Simulation summary

When the CH3C(O)CHC(CH2)O/Ir(100) adsorption system is calculated with rev-vdW-DF2, the closest C(ads)–Ir(surf) contact is 2.12 Å, the closest O(ads)–Ir(surf) contact is 2.12 Å, the largest C-C bond length inside the adsorbate is 1.52 Å and the d_max(C-O) within the adsorbate is 1.42 Å.